Simulation summary

| Compound | Case | Functional | Remark | Result |
|---|---|---|---|---|
| a-HfO2/1L-WSe2 heterostructure | W atom (bonded to 5 Se at 2.47 to 2.52 Å; 2.9 Å from the defect's centre; 3.0 Å into the monolayer WSe2 from the other interface) at a Se vacancy with added 2 F (charge -1; spin moment 1 μB; 1.3 Å into the monolayer WSe2 from the interface) in a stack | PBEsol ΔSCF on HSE06+D3(BJ) geometries | atoms' shifts narrowly missed their lab check; one small model of the interface; the mean of any spin-split line | W 4f XPS shift relative to the mean line of pristine monolayer WSe2 -0.37 eV |
| rutile TiO2 | Zn_Ti, charge -1, spin 1/2, about Cs symmetry, nucleus: O with 3 Ti at 1.93 to 2.00 Å, 2.72 Å from the atom with the most spin, mean of 2 alike | hybrid DFT (HSE06) | this charge is never the stable one | isotropic hyperfine interaction with the oxygen-17 nucleus -7.70 MHz; ¹⁷O dipolar hyperfine coupling T (A∥ = a_iso + 2T) -5.40 MHz; electric quadrupole interaction constant eQV_zz/h of O-17 1.88 MHz; electric field gradient asymmetry parameter 0.83; spin-up minus spin-down electron count in the atom's Voronoi cell 0.030 electrons; N_s↑ − N_s↓ in the atom's PAW sphere 0.001 electrons |